With harmonic transition-state theory on rev-vdW-DF2, we obtain for the reaction (CH3)2NNH2* → CH3N(CH2)NH2* + H* on Ir(111) precovered with 2.9 CH2CHCH2 per nm² (1.03 nm² cell) (remark: this method missed its lab check on clean surfaces' barriers; the layer rearranges into a higher form than its reference, and a lower one may exist; may be too fast, as any rise to the separated fragments isn't counted) a log10(kf/s⁻¹) at 200 °C of 8.5, a log10(kf/s⁻¹) at 300 °C of 9.4 and a log10(kf/s⁻¹) at 400 °C of 10.0.
With harmonic transition-state theory on optB88-vdW//rev-vdW-DF2, we obtain for the reaction acac* + HCOOH* → Hacac* + HCOO* on Rh(100) (Hacac: acetylacetone (enol), acac: acetylacetonate) (remark: the same calculation in rev-vdW-DF2 missed its lab check on barriers; a lower minimum lies just before the saddle) a log10 of the site-normalized forward rate constant in s⁻¹ at unit coverages, 200 °C of 13.0, a log10 of the site-normalized forward rate constant in s⁻¹ at unit coverages, 300 °C of 13.1 and a log10 of the site-normalized forward rate constant in s⁻¹ at unit coverages, 400 °C of 13.1.
With harmonic transition-state theory on rev-vdW-DF2, we obtain for the CH3OH* → CH3O* + H* step on the (10-15) facet of Ru precovered with 1.2 DMPD per nm² (1.69 nm² cell, dmpd: 2,4-dimethylpentadienyl) (remark: this method missed its lab check on clean surfaces' barriers) a log10(kf/s⁻¹) at 200 °C of 10.3, a log10(kf/s⁻¹) at 300 °C of 10.8, a log10(kf/s⁻¹) at 400 °C of 11.1 and a log10 kb (s⁻¹ per site, unit coverages) at 300 °C of 3.4.
Calculations on the reaction Mo(CH2CHCH2)Cp(CO)2* + O* → MoCp(CO)2* + CH2CH(CH2)O* on Mo(111) with harmonic transition-state theory on RPBE//rev-vdW-DF2 (remark: a lower path, on which other bonds change too, may exist; the barrier may be far too high, as the path may not begin at the reactant's lowest pose; only an estimate, as no saddle converged) yield a log10 of the site-normalized forward rate constant in s⁻¹ at unit coverages, 200 °C of 1.1, a log10 of the site-normalized forward rate constant in s⁻¹ at unit coverages, 300 °C of 3.4, a log10 of the site-normalized forward rate constant in s⁻¹ at unit coverages, 400 °C of 5.0 and a log10 kb (s⁻¹ per site, unit coverages) at 300 °C of 7.6.
Calculations on H2O* dissociating to OH* + H* on Al/Cu-terminated θ-CuAl2(101) with harmonic transition-state theory on rev-vdW-DF2 (remark: this method missed its lab check on barriers) yield a log10(kf/s⁻¹) at 200 °C of 10.1, a log10(kf/s⁻¹) at 300 °C of 10.5, a log10(kf/s⁻¹) at 400 °C of 10.9, a log10 kb (s⁻¹ per site, unit coverages) at 300 °C of 2.3 and a log10 of the reactive sticking coefficient at 300 °C of -0.6.